Compound, Symmetry, System, Method, Remark, γ_surf [J/m²]
(010) Zn₆Cu₂Mn surface, C2/m, 7.6 Å film, r2SCAN, not the ground state, 1.30